- CuMnPO5 (P-1): r²SCAN m_h* (harmonic average over directions) 1.775 m0, maximum site-projected spin moment 3.711 μ_B
- Cd3Be2Se5 (cadmium beryllium selenide) (Imm2, No. 44): mBEEF m_h* (harmonic average over directions) 0.391 m0
- Na4GaBr5 (sodium gallium bromide) (C2/m, No. 12): r²SCAN m_h* (harmonic average over directions) 1.544 m0
- hexagonal ZnTe (P63mc, No. 186), ε_[11-20] = +1%, uniaxial: r²SCAN m_h* (harmonic average over directions) 0.298 m0, ΔE vs. the undeformed cell 0.565 meV per atom, uniaxial stress (tension positive) 0.670 GPa; vs expt.: unstrained ZnTe (zincblende, F-43m): hole mass 0.68 m_e (300 K)
- Sr4ZnCdGe4O2S12 (P-4): HSE12s (remark: doubtful) m_h* (harmonic average over directions) 1.628 m0
- CoPtF6 (cobalt platinum fluoride) (P-31c, No. 163): HSE06 (remark: doubtful) m_h* (harmonic average over directions) 6.839 m0
- CAsF5N2OTe2 (P21/c, No. 14): N12 (remark: doubtful) m_h* (harmonic average over directions) 3.682 m0
- SbSe2 (C2/m, No. 12), +2% equibiaxial strain in (001), other strain components zero: rVV10 m_h* (harmonic average over directions) 0.202 m0, ΔE vs. the undeformed cell 6.569 meV per atom, ⟨σ_∥⟩ (tension positive) 1.811 GPa
- LiNbO3-type ZnSnO3 (R3c, No. 161), +1.5% equibiaxial strain in (11-20), other strain components zero: r²SCAN m_h* (harmonic average over directions) 2.344 m0, ΔE vs. the undeformed cell 6.207 meV per atom, ⟨σ_∥⟩ (tension positive) 6.035 GPa
- Ga4AlAs5 (gallium aluminum arsenide) (I-4, No. 82), +1.5% equibiaxial strain in (001), other strain components zero: r²SCAN m_h* (harmonic average over directions) 0.141 m0, ΔE vs. the undeformed cell 4.964 meV per atom, ⟨σ_∥⟩ (tension positive) 2.373 GPa
- BaGa2B2O7 (R32, No. 155): LAK (remark: doubtful) m_h* (harmonic average over directions) 7.434 m0
- intermetallic MgNbFeAl (F-43m, No. 216), with the lattice vectors of MgNbRuAl: N12 (remark: doubtful) m_h* (harmonic average over directions) 0.911 m0
- InGaZnO4 (indium gallium zinc oxide) (R3m, No. 160), biaxially strained by +3% in the (11-20) plane: BLYP m_h* (harmonic average over directions) 0.817 m0, ΔE vs. the undeformed cell 15.63 meV per atom, ⟨σ_∥⟩ (tension positive) 6.487 GPa
- Se2F (C2/m, No. 12): r2SCAN+D3(BJ) m_h* (harmonic average over directions) 0.499 m0
- Mg2Cu4SiGeS6Se2 (Cm), at 15 GPa: GGA-PBEsol m_h* (harmonic average over directions) 0.530 m0
- C12H8AgN5O3 (C2), at 4.5 GPa: rVV10 (remark: doubtful) m_h* (harmonic average over directions) 3.623 m0
- MgCdZn2S4 (magnesium cadmium zinc sulfide) (R3m, No. 160), +1.5% equibiaxial strain in (0001), other strain components zero: r²SCAN m_h* (harmonic average over directions) 0.575 m0, ΔE vs. the undeformed cell 4.215 meV per atom, ⟨σ_∥⟩ (tension positive) 2.176 GPa
- Ba2YNbO6 (Fm-3m): LDA (remark: doubtful) m_h* (harmonic average over directions) 1.373 m0
- GaS (gallium sulfide) (R-3m, No. 166), ε_[11-20] = -1.2%, uniaxial: rev-vdW-DF2 m_h* (harmonic average over directions) 0.385 m0, ΔE vs. the undeformed cell 1.088 meV per atom, uniaxial stress (tension positive) -1.213 GPa
- LuInO3 (lutetium indium oxide) (R3c, No. 161), with the lattice vectors of LuBiO3: TASK m_h* (harmonic average over directions) 0.887 m0
- CFN (Pmmn, No. 59): rev-vdW-DF2 (remark: doubtful) m_h* (harmonic average over directions) 2.478 m0
- Pb3Sc2O6 (lead scandium oxide) (I4/mmm, No. 139): mBJ m_h* (harmonic average over directions) 1.205 m0
- C3H9ClSn (P21/m, No. 11), under 2 GPa pressure: mBJ (remark: doubtful) m_h* (harmonic average over directions) 3.485 m0
- Al2AgAuO4 (P-6m2): r²SCAN m_h* (harmonic average over directions) 0.483 m0